[HSE06] SnCl4·2H2O (Pbcn): calculated least direct gap = 4.28 eV, calculated band gap with spin-orbit coupling = 4.28 eV, calculated least direct gap with spin-orbit coupling = 4.28 eV
[HSE06] Nb2AcLaO8 (I-4): calculated least direct gap = 5.86 eV, calculated band gap with spin-orbit coupling = 5.75 eV, calculated least direct gap with spin-orbit coupling = 5.84 eV
[HSE06] C5H5Br3GaN (P21/c): calculated least direct gap = 4.83 eV, calculated band gap with spin-orbit coupling = 4.76 eV
[HSE06] ScNiKCl6 (P312): calculated least direct gap = 4.91 eV
[GW (G0W0 from r2SCAN)] MnTiF6 (Fm-3m): calculated least direct gap = 5.09 eV, calculated band gap with spin-orbit coupling = 5.08 eV, quasiparticle weight at valence top = 0.70, quasiparticle weight at conduction bottom = 0.71
[HSE06] UPO4F2 (Pmmn): calculated least direct gap = 4.13 eV
[HSE06] C12H19CuN5O2S (P-1): calculated least direct gap = 2.98 eV
[HSE06] K3TaSe4 (Pnma): calculated least direct gap = 3.05 eV, calculated band gap with spin-orbit coupling = 3.02 eV, calculated least direct gap with spin-orbit coupling = 3.02 eV
[HSE06] SrGeS2 (Pmc21): calculated least direct gap = 1.39 eV, calculated band gap with spin-orbit coupling = 1.35 eV
[HSE06] EuAt2 (P-3m1): calculated least direct gap = 3.00 eV, calculated band gap with spin-orbit coupling = 2.74 eV
[r2SCAN+rVV10] NiK2Sb2 (Cmcm): calculated least direct gap = 0.19 eV, calculated band gap with spin-orbit coupling = 0.21 eV
[r²SCAN] RbCOF3 (P21/c): calculated least direct gap = 7.18 eV
[HSE06] Bi3Sr4F17 (P1): calculated least direct gap = 6.41 eV, calculated band gap with spin-orbit coupling = 5.51 eV, calculated least direct gap with spin-orbit coupling = 5.52 eV
[HSE06] Bi2ZnMnO6 (R3): calculated least direct gap = 2.67 eV, calculated band gap with spin-orbit coupling = 2.50 eV
[HSE06] Lu3Y5O12 (P1): calculated least direct gap = 5.58 eV, calculated band gap with spin-orbit coupling = 5.53 eV, calculated least direct gap with spin-orbit coupling = 5.56 eV
[HSE06] Pr4K2O2Cl9 (P21/m) (remark: 4f levels left out): calculated least direct gap = 1.14 eV
[HSE06] CmPoCl (Pnma): calculated least direct gap = 1.50 eV
[HSE06] RbBr6Cl (P1): calculated least direct gap = 3.03 eV, calculated band gap with spin-orbit coupling = 2.95 eV
[HSE06] CrK2RbF6 (P21/c): calculated least direct gap = 6.02 eV
[r2SCAN+rVV10] ZrHgI2 (R3m): calculated least direct gap = 1.31 eV, calculated band gap with spin-orbit coupling = 0.50 eV
[HSE06] C13H10Cl5NO (P-1): calculated least direct gap = 4.32 eV, calculated band gap with spin-orbit coupling = 4.31 eV
[r2SCAN+rVV10] PbK2GeCl6 (R3): calculated least direct gap = 3.23 eV, calculated band gap with spin-orbit coupling = 2.55 eV
[HSE06] Hg2C2S3I4 (P21/c): calculated least direct gap = 2.54 eV, calculated band gap with spin-orbit coupling = 2.36 eV, calculated least direct gap with spin-orbit coupling = 2.36 eV
[HSE06] Mo2Te3S (P3m1): calculated least direct gap = 0.81 eV, calculated band gap with spin-orbit coupling = 0.54 eV, calculated least direct gap with spin-orbit coupling = 0.61 eV
[HSE06] LaGaOSe2 (Pca21): calculated least direct gap = 2.61 eV, calculated band gap with spin-orbit coupling = 2.46 eV, calculated least direct gap with spin-orbit coupling = 2.46 eV
[HSE06] ScAgBaS3 (P21/m): calculated least direct gap = 1.79 eV, calculated band gap with spin-orbit coupling = 1.65 eV
[HSE06] β-TiBa2O4: calculated least direct gap = 5.86 eV, calculated band gap with spin-orbit coupling = 5.74 eV
[r²SCAN] K2LaAtO6 (Fm-3m): calculated least direct gap = 1.40 eV, calculated band gap with spin-orbit coupling = 1.42 eV, calculated least direct gap with spin-orbit coupling = 1.45 eV
[HSE06] Mn2SrF6 (P-31m): calculated least direct gap = 4.86 eV
[HSE06] Zr2RuPdSb2 (I-42d): calculated least direct gap = 1.47 eV, calculated band gap with spin-orbit coupling = 1.14 eV, calculated least direct gap with spin-orbit coupling = 1.42 eV
[HSE06] Mo6LiCl13 (P-1): calculated least direct gap = 3.65 eV, calculated band gap with spin-orbit coupling = 3.62 eV
[HSE06] AuPbLiSe2 (P2/c): calculated least direct gap = 1.85 eV, calculated band gap with spin-orbit coupling = 0.72 eV, calculated least direct gap with spin-orbit coupling = 1.61 eV